Formula  System  Functional  Remark  Maxwellian electron-impact ionization rate coefficient at Te = 2 eV [m³/s]  Maxwellian electron-impact ionization rate coefficient at Te = 3 eV [m³/s]  Maxwellian electron-impact ionization rate coefficient at Te = 5 eV [m³/s]  Maxwellian electron-impact ionization rate coefficient at Te = 10 eV [m³/s]
gaseous TiF2(OH)  name: difluoro(hydroxo)titanium  binary-encounter-Bethe (BEB) theory on Hartree-Fock orbitals with an ωB97M-V threshold  not checked against measurements; Hartree-Fock's electronic state may differ from DFT's  6.3e-17  5.6e-16  4.6e-15  3.1e-14
gaseous FeCl(CO)2  name: dicarbonylchloroiron  binary-encounter-Bethe (BEB) theory on Hartree-Fock orbitals with an ωB97M-V threshold  not checked against measurements; Hartree-Fock's electronic state may differ from DFT's; a ground state's spin is unsure  2.7e-16  2e-15  1.3e-14  6.7e-14
gaseous SiH3(iPr-amd)  name: (N,N'-diisopropylacetamidinato)silane  binary-encounter-Bethe (BEB) theory on Hartree-Fock orbitals with an ωB97M-V threshold  not checked against measurements  6.5e-16  4.9e-15  3.3e-14  1.8e-13
gaseous TiH2  name: titanium dihydride  binary-encounter-Bethe (BEB) theory on Hartree-Fock orbitals with an ωB97M-V threshold  not checked against measurements; Hartree-Fock's electronic state may differ from DFT's  4.6e-16  2.8e-15  1.4e-14  5.3e-14